Computed values

DFT (r2SCAN) gives VIrPt₂ in Ama2, #40 a mean V spin magnetic moment including the spin polarization it induces of 0.54 μB.
r²SCAN+U predicts that ZnNi₂O₄ in I4₁/a, #88 (remark: Some of its fitted couplings may be false, so none of these values can be relied on) has a mean Ni spin magnetic moment including the spin polarization it induces of 1 μB.
r²SCAN+U gives MnAsO₄ (manganese(III) arsenate) in Cmmm, #65 a mean Mn spin magnetic moment including the spin polarization it induces of 4 μB.
r²SCAN+U gives wolframite-type nickel molybdate a mean Ni spin magnetic moment including the spin polarization it induces of 2 μB.